Calculated properties

hexagonal PuH3 [P6_3/mmc] by r²SCAN -> mean Bader basin volume (Pu) 19.1 Å³, mean Bader basin volume (H) 7.3 Å³
RaCaMgBi2 [Cmc21] by r²SCAN+rVV10 -> mean Bader basin volume (Ra) 36.3 Å³, mean Bader basin volume (Ca) 15.9 Å³, mean Bader basin volume (Mg) 8.8 Å³, mean Bader basin volume (Bi) 59.2 Å³
AcI2F [R3m] by r²SCAN+rVV10 -> mean Bader basin volume (Ac) 23.3 Å³, mean Bader basin volume (I) 48.5 Å³, mean Bader basin volume (F) 13.2 Å³
double perovskite Sr2CrSbO6 [C2/m] by r²SCAN+U -> mean Bader basin volume (Sr) 15.5 Å³, mean Bader basin volume (Cr) 7.6 Å³, mean Bader basin volume (Sb) 8.4 Å³, mean Bader basin volume (O) 12.6 Å³
Hf8Fe2Pt [C2/m] by r²SCAN -> mean Bader basin volume (Hf) 17.7 Å³, mean Bader basin volume (Fe) 21.1 Å³, mean Bader basin volume (Pt) 29.6 Å³
La6TcBr10 [P-1] by r²SCAN+rVV10 -> mean Bader basin volume (La) 24.3 Å³, mean Bader basin volume (Tc) 34.9 Å³, mean Bader basin volume (Br) 40.8 Å³
Rb2KInCl6 [P2_1/c] by r²SCAN+rVV10 -> mean Bader basin volume (Rb) 28.7 Å³, mean Bader basin volume (K) 20.1 Å³, mean Bader basin volume (In) 13.4 Å³, mean Bader basin volume (Cl) 34.9 Å³
Ca6PdBi2 [P-62m] by r²SCAN+rVV10 -> mean Bader basin volume (Ca) 17.2 Å³, mean Bader basin volume (Pd) 59.1 Å³, mean Bader basin volume (Bi) 57.1 Å³
FrTlPb [Cm] by r²SCAN -> mean Bader basin volume (Fr) 50.7 Å³, mean Bader basin volume (Tl) 42.9 Å³, mean Bader basin volume (Pb) 45.4 Å³
Sc6GeSi2Se3 [C2/m] by r²SCAN -> mean Bader basin volume (Sc) 11.4 Å³, mean Bader basin volume (Ge) 30.2 Å³, mean Bader basin volume (Si) 30.1 Å³, mean Bader basin volume (Se) 29.8 Å³
BaNiZn2 [Cmcm] by r²SCAN -> mean Bader basin volume (Ba) 28.5 Å³, mean Bader basin volume (Ni) 17.5 Å³, mean Bader basin volume (Zn) 20.1 Å³
CuZn4Ga [I4/mcm] by r²SCAN -> mean Bader basin volume (Cu) 13.5 Å³, mean Bader basin volume (Zn) 15.1 Å³, mean Bader basin volume (Ga) 15.9 Å³
Sr3CaMn2FeO10 [I4mm] by r²SCAN+U -> mean Bader basin volume (Sr) 15.0 Å³, mean Bader basin volume (Ca) 12.1 Å³, mean Bader basin volume (Mn) 6.5 Å³, mean Bader basin volume (Fe) 6.6 Å³, mean Bader basin volume (O) 12.2 Å³
Fr2PuTe3 [C2/m] by r²SCAN+rVV10 -> mean Bader basin volume (Fr) 46.0 Å³, mean Bader basin volume (Pu) 23.3 Å³, mean Bader basin volume (Te) 51.7 Å³
SrCo2Al5 [Immm] by r²SCAN -> mean Bader basin volume (Sr) 18.9 Å³, mean Bader basin volume (Co) 31.2 Å³, mean Bader basin volume (Al) 11.7 Å³
Cs4InCl5 [I4] by r²SCAN+rVV10 -> mean Bader basin volume (Cs) 39.5 Å³, mean Bader basin volume (In) 35.0 Å³, mean Bader basin volume (Cl) 37.2 Å³